Calculated properties

Q: What does r2SCAN give for the point defect Ru_{Ir} (site 2 of 2) in PaIr3 [P4/mmm] (under +2.4% of biaxial strain in the (001) plane, 1 in 24)?
A: The substitutional energy is 0.54 eV.

Q: What does MACE-MPA-0 (machine-learned potential) give for the point defect P_{Si} in ordered Ge0.75Si0.25 [R3m] (1 in 7)?
A: The substitutional energy is -0.05 eV.

Task: estimate the PET-OMat-S (machine-learned potential) result for the point defect P_{B} in Mo3B2 [P4/mbm] (1 in 12).
Answer: substitutional energy 0.60 eV

Task: estimate the PBE+D3(BJ) result for the point defect Pb_{In} in indium(II) telluride (InTe) [P63/mmc] (under -1.2% of biaxial strain in the (0001) plane, 1 in 16).
Answer: substitutional energy 0.89 eV

Q: What does revPBE+D3(BJ) give for Cl substituting for O (site 4 of 6) in Mg3GaAlO6 [R3m] (1 in 24) (remark: doubtful: it includes the strain energy of another functional's geometry)?
A: The substitutional energy is 6.98 eV.

Task: estimate the PBEsol result for the point defect Hf_{Ta} in ZrTaC2 [R-3m] (1 in 7).
Answer: substitutional energy -0.63 eV

Task: estimate the PBE+D3(BJ) result for the point defect Fe_{V} in MoVS4 [P-6m2] (1 in 4).
Answer: substitutional energy 1.00 eV

Q: What does PBEsol give for I substituting for Te (site 4 of 5) in As3SbSeTe5 [P1] (1 in 15)?
A: The substitutional energy is -0.08 eV.

Task: estimate the r2SCAN result for the point defect Re_{W} in ZrWS3Se [P3m1] (1 in 4) (remark: doubtful: it includes the strain energy of another functional's geometry).
Answer: substitutional energy 1.37 eV

Q: What does PBEsol give for the point defect As_{Si} in WGeSi [I4mm] (1 in 9)?
A: The substitutional energy is 0.96 eV.

Task: estimate the LAK result for Bi substituting for Sn in ZrSnSe4 [P-3m1] (1 in 4) (remark: doubtful: it includes the strain energy of another functional's geometry).
Answer: substitutional energy 1.16 eV

Q: What does PET-OMAD-S (machine-learned potential) give for the point defect Sb_{Ta} in TaMoS2Se2 [P3m1] (1 in 4) (remark: doubtful: it includes the strain energy of another functional's geometry)?
A: The substitutional energy is 4.37 eV.